Calculations on GaSiO3 (space group P-31m, no. 162) with HSE06 yield a volume per atom of 11.4 Å³/atom.
Calculations on a (001)-oriented NbMoSi surface (space group Pnma, no. 62) (slab thickness = 16.1 Å) with PBEsol yield a WF of 4.54 eV.
With HSE06, we obtain for FeHgO (space group C2/m, no. 12) a net magnetic moment μ of 1.25 μ_B/atom.
Calculations on a (010)-oriented orthorhombic dichromium boride surface (slab thickness = 7.3 Å) with HSE06 (remark: doubtful: it includes the strain energy of another functional's geometry) yield a γ_surf of 3.89 J m-2.
Calculations on Ti2CrIr (space group Fm-3m, no. 225) with mBEEF (remark: doubtful: it includes the strain energy of another functional's geometry) yield a formation energy from the elements of -0.59 eV/atom.
With HSE06, we obtain for a (110)-oriented Fr2NaAsBr6 surface (space group Fm-3m, no. 225) (slab thickness = 7.8 Å) an average nearest-neighbor distance of 2.837 Å, a slab thickness d between the centres of the outermost atoms of 7.835 Å and a separation of the closest pair of atoms of 2.411 Å.
With r2SCAN, we obtain for a (100)-oriented BaYb2NiO5 surface (space group Immm, no. 71) (slab thickness = 3.7 Å) (remark: doubtful: the cell isn't fully relaxed) a density of electronic states g(E) within roughly 0.2 eV on either side of the Fermi level of 1.035 states/eV per atom, an electron spin polarization in an energy window around E_F of -91.87 % and a largest atomic spin magnetic moment of 1.598 μ_B.
With N12, we obtain for Bi substituting for Te (site 1 of 3) in Cd7S3SeTe3 (space group Cm) (1 in 9) (remark: doubtful) a net μ_spin per cell of 0.009 μ_B and a largest atomic spin magnetic moment of 0.002 μ_B.
Calculations on Cs2UBr6 (space group Fm-3m) with MS-PBEl (remark: doubtful) yield a density of electronic states g(E) within roughly 0.4 eV on either side of the Fermi level of 0.902 states/eV per atom and an electron spin polarization in an energy window around E_F of 99.82 %.
Calculations on a (11-20)-oriented KVSe2 surface (space group P6_3/mmc, no. 194) (slab thickness = 8.7 Å) with PBEsol (remark: doubtful: the cells may differ in a second way, such as a distortion that only some of them made, so their differences needn't come from the stated change) yield a WF of 2.96 eV.
With r2SCAN, we obtain for a (100)-oriented ThCr2Si2-type GdIr2Si2 surface (slab thickness = 4.0 Å) (remark: not the ground state) a WF of 4.49 eV.
With PBEsol, we obtain for ordered LiTiPtAl0.25Ga0.75 (space group I4mm, no. 107) a formation energy from the elements of -0.53 eV/atom.
With PET-MAD-S 1.6 (machine-learned potential), we obtain for ordered Pb3SnTe1.5S2.5 (space group Cm, no. 8) (remark: doubtful: the cell and its end members may not have kept one structure) an alloy formation enthalpy from the R-3m parent compounds Pb3SnS4 and Pb3SnTe4 of 38.70 meV/atom.
Calculations on Ge (space group P43212) with HSE06 yield a computed largest spacing between adjacent energy levels near the Fermi level of 0.946 eV and a computed energy of the lowest unoccupied state relative to the highest occupied state of 0.946 eV.
With PBEsol, we obtain for a (10-11)-oriented W7Cr6 surface (space group R-3m, no. 166) (slab thickness = 4.1 Å) a WF of 4.46 eV.
Calculations on a Be-on-Ge substitution (6-fold site) in gamma-germanium nitride (1-in-12 replacement) with r2SCAN yield a lattice parameter a of 8.207 Å, an average distance from the dopant site to its 6 nearest neighbors of 2.058 Å and a ΔV_atom/V_atom of -0.341 %.
With PET-OMat-S (machine-learned potential), we obtain for a neutral vacant Ta site (site 1 of 3) in Ta3W3C2N4 (space group P3m1, no. 156) (relative to the pure elements, supercell of 48 atoms) a ΔE_f of 1.95 eV.
Calculations on a neutral vacant P site (site 3 of 6) in Al7P6As (space group R3m, no. 160) (56-atom simulation cell) with PBEsol (remark: doubtful: the moment doesn't fit the electron count, so bands are partly filled on this k-mesh) yield a computed largest spacing between adjacent energy levels near the Fermi level of 0.227 eV and a computed energy of the lowest unoccupied state relative to the highest occupied state of 0.000 eV.
Calculations on ordered Zr0.5Ti0.5Se1.5Te0.5 (space group Pm, no. 6) with rVV10 yield a density of electronic states g(E) within roughly 0.4 eV on either side of the Fermi level of 0.384 states/eV per atom.
Calculations on LaAg5Zn7 (space group C2, no. 5) with PBEsol yield a lowest zone-center optical phonon frequency (negative if imaginary) of -32.21 cm⁻¹.
Calculations on lithium niobate (space group Pm, no. 6) with HSE06 yield a computed largest spacing between adjacent energy levels near the Fermi level of 3.400 eV and a computed energy of the lowest unoccupied state relative to the highest occupied state of 3.400 eV. Experiment gives LiNbO3 (R3c) a band gap of 4.0 eV (approximate value).
With HSE12, we obtain for a (001)-oriented CsC2N5 surface (space group C2/c, no. 15) (slab thickness = 6.0 Å) a computed lowest direct band-gap energy E_dir of 6.325 eV.
With HSE06, we obtain for a (001)-oriented BiTeS surface (space group C2/m, no. 12) (slab thickness = 22.5 Å) a valence band maximum below the vacuum level of 4.79 eV.
Calculations on neutral interstitial Y in Y2PTe (space group R-3m, no. 166) (28-atom simulation cell) with PBEsol yield a density of electronic states g(E) within roughly 0.4 eV on either side of the Fermi level of 0.405 states/eV per atom.
With HSE06, we obtain for Se substituting for Ag in Ag2O3 (space group Fdd2) (12.5% Se) a computed largest spacing between adjacent energy levels near the Fermi level of 0.772 eV and a computed energy of the lowest unoccupied state relative to the highest occupied state of 0.000 eV.
Calculations on the (101) surface of Fe4CoSi (space group P4/mmm) (10.6 Å film) with r²SCAN+rVV10 yield a net magnetic moment μ of 2.01 μ_B/atom.
Calculations on Al substituting for Si (next to 6 Mo, 3 Si and 1 Ti) in Ti2Mo4Si5 (space group C2/c) (1 in 20) with HSE06 yield a density of electronic states g(E) within roughly 0.4 eV on either side of the Fermi level of 0.379 states/eV per atom.
With HSE06, we obtain for a neutral Pd-on-As antisite defect in Pd2CuAs (space group Fm-3m, no. 225) (32-atom simulation cell) a density of electronic states g(E) within roughly 0.4 eV on either side of the Fermi level of 0.365 states/eV per atom.
With BEEF-vdW, we obtain for a neutral vacant Ta site in TaPtTe5 (space group P2_1/m, no. 11) (relative to the pure elements, supercell of 28 atoms) (remark: doubtful: it includes the strain energy of another functional's geometry) a ΔE_f of 2.88 eV.
Calculations on a P-on-Sb substitution (site 5 of 5) in ordered GaAs0.375Sb0.625 (space group P1, no. 1) (1-in-10 replacement) with N12 yield a density of electronic states g(E) within roughly 0.4 eV on either side of the Fermi level of 0.047 states/eV per atom.
Calculations on a (110)-oriented Co2CuAl4 surface (space group I4/mmm, no. 139) (slab thickness = 9.8 Å) with EAM (force field) yield a γ_surf of 1.26 J m-2.
With optB86b-vdW, we obtain for Se substituting for Ir in IrO2 (space group P42/mnm) (6.25% Se) a density of electronic states g(E) within roughly 0.4 eV on either side of the Fermi level of 0.476 states/eV per atom.